DFT (r2SCAN) predicts that trigonal MgCdZnTe<sub>3</sub> (space group P3m1) has a hole effective mass (harmonic mean over directions) of 0.301 mₑ.

DFT-PBE predicts that trigonal CaTiO<sub>2</sub>S (space group P3m1) has a hole effective mass (harmonic mean over directions) of 0.802 mₑ, a G<sub>VRH</sub> of 43.48 GPa, a Hill-averaged Young's modulus of 115.5 GPa, a C11 of 155.6 GPa and a C12 of 103.0 GPa.

DFT-PBE predicts that orthorhombic In<sub>2</sub>AlN<sub>3</sub> (space group Cmc2<sub>1</sub>) (biaxial ε<sub>∥</sub> = -2.4%, (100) plane) has a hole effective mass (harmonic mean over directions) of 0.354 mₑ, a total energy per atom referenced to zero strain of 13.20 meV per atom and an average in-plane normal stress (+ tensile, − compressive) of -6.268 GPa.

DFT-PBEsol predicts that cubic PbTiO3 (space group Pm-3m) has a hole effective mass (harmonic mean over directions) of 0.416 mₑ.

WC predicts that orthorhombic Sr<sub>2</sub>ScNbO<sub>6</sub> (space group Amm2) ((010) plane strained biaxially by +3%, remaining dimensions unchanged) (remark: doubtful) has a hole effective mass (harmonic mean over directions) of 1.504 mₑ.

DFT (LDA) gives tetragonal Ba<sub>2</sub>ZrSnO<sub>6</sub> (space group P4/mmm) ((001) plane strained biaxially by +2.4%, remaining dimensions unchanged) a hole effective mass (harmonic mean over directions) of 1.341 mₑ, a total energy per atom referenced to zero strain of 19.13 meV per atom and an average in-plane normal stress (+ tensile, − compressive) of 8.526 GPa.

DFT (LDA) predicts that BaPbZr2O6 (space group Pmm2) (-1.5% biaxial strain in the (001) plane) (remark: doubtful) has a hole effective mass (harmonic mean over directions) of 1.917 mₑ.

DFT-PBEsol predicts that monoclinic Y<sub>2</sub>CdZrO<sub>6</sub> (space group P2<sub>1</sub>/c) has a hole effective mass (harmonic mean over directions) of 1.311 mₑ.